Calculated properties

Ce<sub>3</sub>ZrO<sub>8</sub> (C2/m, #12) | DFT (PBEsol) | average distance from the Zr site to its 8 nearest neighbors 2.235 angstrom